{"compound": "tetragonal niobium arsenide (NbAs)", "space_group": "I41md, tetragonal", "system": "substrate-free layer, 0.52 nm thick, parallel to the (100) plane, 3-layer slab at 300 K, current in the [001] direction", "method": "PBEsol on rescaled r2SCAN geometries", "remark": "not checked against measurements", "conductance per unit width in the ballistic limit [G₀/nm]": 1.88, "Sharvin conductance per unit cross section G_Sh/A [×10¹⁵ S/m²]": 0.283, "ballistic conductance per unit area relative to bulk": 12.7, "conductivity ratio σ/σ_bulk assuming equal, constant relaxation times": 7.51, "relative contribution of the majority spin channel to the total ballistic conductance [%]": 55}
{"compound": "fluorine incorporated in place of oxygen in an amorphous oxide of In, Ga and Zn in the atomic ratio 5:1:6", "system": "charge: +1, species: fluoride, F neighbors: Zn 1.98 Å, Zn 2.03 Å, Zn 2.06 Å", "method": "r2SCAN", "remark": "a learned potential made the glass", "highest harmonic LVM wavenumber of the defect in a rigid host [cm^-1]": 390, "QTAIM charge of that F atom [e]": -0.80}
{"compound": "H⁺ fragment ion production via e⁻ + SiH2(NiPr2) → SiH(NiPr2) + H⁺ + 2e⁻ in the gas phase", "method": "PBE0-D3(BJ)//ωB97X-D3(BJ)", "remark": "not checked against measurements", "thermodynamic energy threshold E_thr at 0 K [eV]": 15.84}
{"compound": "gaseous GeHEt⁻", "system": "doublet, anion of: ethylhydridogermanium", "method": "ωB97X-D3(BJ)", "stockholder (Hirshfeld) charge on Ge [e]": -0.46, "q_Hirshfeld(terminal H on central Ge) [e]": -0.17, "Hirshfeld charge of the ethyl ligand [e]": -0.36, "Hirshfeld spin population ρ_spin(Ge)": 0.85, "integrated spin density on the monoatomic H ligand of the central Ge (Hirshfeld partitioning)": 0.03, "Hirshfeld spin population summed over the atoms of the ethyl ligand": 0.12}